amino-functionalized (001) facet of monoclinic-phase HfO₂, carrying 3.8 NH₂ bridges and 3.8 OH bridges per nm², surface Hf atom (bonded to 5 O and N, and to O of the adsorbate; 1.2 Å below the adsorbate-free surface's top heavy atom) beside reacted CoCp(CO)2 (turned into C7H7CoNO2 (with NH2 from the slab, on Hf)), coverage 0.95 per nm²
functional: PBEsol ΔSCF on r2SCAN+rVV10 geometries
remark: its lab check passed, but had no case like this; the surface is metastable, as it has a lower form; its calibration, in a metal, may not carry over; other products may be lower; less sure, as electrons probably drifted into a level that the hole pulls down; less sure for a transition metal in a compound
EB(Hf 4f7/2) (adsorbate-free surface E_vac = 0, calibrated to one experimental line): 20.30 eV